Computed values

Compound; Symmetry; Case; Method; Remark; Result
La4Ni3O8; I4/mmm; +2% biaxial strain in the (001) plane; PBE; doubtful; "electronic density of states near the Fermi level (within about 0.4 eV) 0.296 states/eV per atom; spin polarization near the Fermi level -46.24 %"
HfWO4; Pc; +1.6% biaxial strain in the (010) plane; PBE; -; "electronic density of states near the Fermi level (within about 0.4 eV) 0.385 states/eV per atom; energy difference ΔE with respect to the unstrained lattice 6.123 meV/atom; avg. in-plane stress (+ = tension) 5.634 GPa"
trigonal Ge1 S6 Sr1 Te1; P-31m, trigonal; -; PBEsol; doubtful; electronic density of states near the Fermi level (within about 0.4 eV) 0.617 states/eV per atom
orthorhombic Ca2 Co2 O5; Pbam, orthorhombic; -; PBEsol; -; "electronic density of states near the Fermi level (within about 0.4 eV) 0.612 states/eV per atom; spin polarization near the Fermi level -69.54 %; largest on-site spin moment 1.665 μB"